Cu3AlIn2O6 [C2/m] by DFT (r2SCAN) => volume 12.3 Å3/atom
MoNbSe4 [P-6m2, No. 187], tungsten-for-molybdenum substitution (W_Mo), 1 of 4 replaced by PET-OMat-S (machine-learned potential) (remark: doubtful: it includes the strain energy of another functional's geometry) => substitution energy E_sub 0.39 eV
SiO2, (100)-oriented slab, thickness ≈ 10 Å, S substituted for the outermost O by DFT (PBEsol) => valence band maximum below the vacuum level 4.39 eV
ZrAlB4 [Pmmm, No. 47], +1% in-plane biaxial strain, (001)-oriented (hexagonal parent {10-10}) by DFT (PBE) => DOS near EF (about ±0.4 eV) 0.179 states/eV per atom
Fe2Pt3PdNi2 [Cmmm] by EAM (force field) => modulus of rigidity (Hill average) 54.52 GPa, VRH Young's modulus 150.2 GPa
AgAl6 [C2/m, No. 12] by DFT (PBE) => DOS near EF (about ±0.2 eV) 0.374 states/eV per atom
BiSbSe2Te [R3m], I substituting for Te, 1 in 7 by PET-OMat-S+D3(BJ) (machine-learned potential) => substitution energy E_sub -0.57 eV
HfNiSi2 [Pmn21, No. 31] by DFT (PBEsol) => DOS near EF (about ±0.2 eV) 0.276 states/eV per atom
WP (110) [I41md, No. 109], film thickness 6.8 Å by WC => vacuum work function 4.50 eV
VSe, (11-20)-oriented slab, ca. 7 Å thick by hybrid DFT (HSE06) (remark: not the ground state; doubtful: this k-mesh is coarse for a metal) => vacuum work function 4.23 eV
TiVS2 (010) [Pmc21, No. 26], film thickness 5.8 Å by DFT (PBEsol) => average nearest-neighbour interatomic distance 2.298 angstrom, separation of the film's two opposite outermost atomic planes 4.734 angstrom, smallest interatomic separation 2.255 angstrom
Y3Pd4 [R-3, No. 148] by DFT (LDA) => DOS near EF (about ±0.4 eV) 0.524 states/eV per atom
Be5ZnO6 [Cm, No. 8], neutral interstitial oxygen (O_i), calculated in a cell of 36 atoms by DFT (LDA) => displacement d_max of the most displaced host atom 0.658 angstrom
diamond-cubic Ge [Fd-3m] by DFT (PBE) => DOS near EF (about ±0.4 eV) 0.042 states/eV per atom
ZnTe, (10-10)-oriented slab, thickness ≈ 11 Å, Se substituted for the outermost Te by DFT (PBEsol) => EA 3.92 eV
PtPdSe2S2 [P21/c], (001) surface, 5.6 Å film by DFT (PBEsol) => calculated E_gap 0.69 eV
Nb2CN [P3m1, No. 156] by DFT (r2SCAN) => a-axis lattice constant 3.294 angstrom, c-axis lattice parameter 5.806 angstrom
BiSbTe2 [P3m1], neutral Bi vacancy (site 1 of 3), 36-atom cell, from the pure elements by PBE+D3(BJ) (remark: doubtful) => ΔEf 1.86 eV
ZnSnO3 [R32, No. 155], nitrogen-for-oxygen substitution (N_O) (site 2 of 2), 1 of 24 replaced by MS2 => cell spin magnetic moment 1 μB, maximum site-projected spin moment 0.266 μB
In2GaP3 (100) [Imm2, No. 44], film thickness 8.0 Å by HSE06@PBE => calculated E_gap 1.95 eV
δ′-NbN [P63/mmc], Ta substituting for Nb, 1 in 18 by PET-OMAD-S (machine-learned potential) => substitution energy E_sub 0.06 eV
WMo6 [R-3, No. 148] by EAM (force field) (remark: without LO-TO splitting) => highest optical phonon frequency at Γ 264 cm^-1
Hf2MoWO10 [Cm, No. 8] by DFT (r2SCAN) => mixing enthalpy with respect to Pm HfMoO5 and Pm HfWO5 1.244 meV/atom
Ge2STe [Cm], (010) surface, 6.0 Å film by DFT (PBEsol) => calculated minimum direct band gap 0.690 eV